r2SCAN on HSE06 geometries run on monoclinic zirconia, complex of an O vacancy and Ta substituting for Zr (V_O–Ta_Zr), charge 0, spin 1/2, on the O site with 4 Zr at a mean 2.21 Å, about C1 symmetry, nucleus: Zr with 6 O at 2.04 to 2.31 Å, 3.32 Å from the atom with the most spin (remark: hardly checked against measurements for such a metal; the isotropic part is numerically unsure by about 3 MHz; the isotropic part lacks core polarization; in a test radical the isotropic part was over 25% off the all-electron value) finished: ⁹¹Zr Fermi contact term A_iso = 8.73 MHz